| compound | system | functional | remark | result |
|---|---|---|---|---|
| α-cristobalite SiO2(101) slab bearing 4.9 single silanols (≡Si-OH) per square nanometer of surface | band of the bend of OH bonded to Si (mixed with the Si-O stretch of OH bonded to Si; motion of the slab's own bonds; 6 modes per cell) at the reacting site after the step O-SiMe3* + WF6 → O-WF5* + SiMe3F (earlier: SiMe3(NMe2) binds at O-H and loses NMe2 as HNMe2), simulation cell of 1.6 nm² | PBEsol | not checked against measurements; the product may have lower forms | IR intensity per cell with the field normal to the surface 290 km/mol |
| β-Si3N4(0001) functionalized with NH2 at 6.0/nm² and NH at 6.0/nm² | band of the Si-N stretch of NH2 bonded to Si (mixed with the motion of the slab's own bonds; 9 modes per cell), simulation cell of 1.5 nm² | PBEsol | not checked against measurements; rough, from few k-points | integrated IR absorption intensity per cell, summed over both in-plane polarisations 400 km/mol |
| clean Si(001)-(2×1) surface | band of the scissor of SiH2 bonded to Si (mixed with the scissor of SiH2 bonded to Ge and Si; one mode per cell) at the reacting site after the step Si2H6(g) → Si2H5* + H* (at the two atoms of one dimer (bare Si and bare Ge)), simulation cell of 2.4 nm² | rev-vdW-DF2 | not checked against measurements; the product may have lower forms | IR intensity per cell with the field normal to the surface 0.8 km/mol |
| bare Ir(111) | band of the bend of IrH bonded to 9 Ir (the lower in wavenumber of 2 such; one mode per cell) at the reacting site before the step Me* + H* → CH4 (earlier: CH4 dissociates at a bond to H), 1.0 nm² cell | rev-vdW-DF2 | not checked against measurements | IR intensity per cell with the field normal to the surface 0.0 km/mol |
| a-InGaZnO4 terminated by OH at an areal density of 6.9 nm⁻² | band of the Ga-O stretch of OH bonded to Ga (the higher in wavenumber of 2 such; one mode per cell) at the reacting site before the step O-H* + O-AlMe2* → (O)2AlMe* + CH4 (earlier: AlMe3 monomer binds at O-H and loses Me as CH4), simulation cell of 1.2 nm² | rev-vdW-DF2 | not checked against measurements; one small patch, and a learned potential made the glass | IR intensity per cell with the field normal to the surface 11 km/mol |
| clean Ru(0001) | band of the up-and-down vibration of H bonded to three Ru (mixed with the in-plane vibration of H bonded to three Ru; one mode per cell) at the reacting site before the step SiH3* → SiH2* + H* (earlier: SiH4 dissociates at its bond to H), simulation cell of 1.0 nm² | rev-vdW-DF2 | not checked against measurements; other bonds also changed, which the equation doesn't show | IR intensity per cell with the field normal to the surface 0.0 km/mol |
| fully OH-covered Si-face 4H-SiC(0001) surface (one OH on each surface Si) | band of the O-H stretch of weakly hydrogen-bonded OH bonded to Si (3 modes per cell) at the reacting site after the step O-H* + HfCl4 → O-HfCl3* + HCl, simulation cell of 1.0 nm² | PBEsol | not checked against measurements; an idealized termination; the product may have lower forms | IR intensity per cell with the field normal to the surface 32 km/mol |
| hydroxyl-covered (0001) face of alpha-Al2O3 with 15.3 bridged OH groups/nm² | band of the bend of OH bonded to two Al (the higher in wavenumber of 2 such; one mode per cell) at the reacting site after the step O-H* + RuCp2 → O-Ru(C5H5)* + CpH, simulation cell of 1.4 nm² | r2SCAN+rVV10 | not checked against measurements; the product may have lower forms; less sure, as it couples to atoms that were held | IR intensity per cell with the field normal to the surface 20 km/mol |
| adsorbate-free β-Ga2O3(010) surface | band of the symmetric C-H stretch of CH3 bonded to Si (3 modes per cell) at the reacting site after the step SiMe3(NMe2) → SiMe3* + NMe2*, simulation cell of 1.4 nm² | PBEsol | not checked against measurements; the product may have lower forms | IR intensity per cell with the field normal to the surface 2.7 km/mol |
| a-HfO2 terminated by OH at an areal density of 6.7 nm⁻² | band of the antisymmetric Hf-O stretch of OH bonded to two Hf (mixed with the bend of OH bonded to two Hf; the higher in wavenumber of 2 such; one mode per cell) at the reacting site before the step O-HfCl3* + H2O → O-HfCl2(OH)* + HCl (earlier: HfCl4 binds at O-H and loses Cl as HCl), simulation cell of 1.2 nm² | rev-vdW-DF2 | not checked against measurements; one small patch, and a learned potential made the glass; less sure, as it couples to atoms that were held | IR intensity per cell with the field normal to the surface 22 km/mol |
| Si0.5Ge0.5(100)-(2×1), with one Cl on each dimer atom | band of the Si-Cl stretch of Cl bonded to Si (4 modes per cell), 1.2 nm² cell | PBEsol | not checked against measurements; one random arrangement of the alloy | IR intensity per cell with the field normal to the surface 54 km/mol |
| (10-10) face of AlN whose topmost Al atoms each carry one NH2 and whose topmost N atoms each carry one H | band of the N-H stretch of NH bonded to three Al (one mode per cell) at the reacting site after the step N-H* + N-Hf(NH2)3* → (N)2Hf(NH2)2* + NH3 (earlier: HfCl4 binds at N-H and loses Cl as HCl, then NH3 replaces the grafted group's Cl with NH2, releasing HCl (three times)), simulation cell of 0.9 nm² | PBEsol | not checked against measurements; the product may have lower forms; rough, from few k-points | integrated IR absorption intensity per cell, summed over both in-plane polarisations 41 km/mol |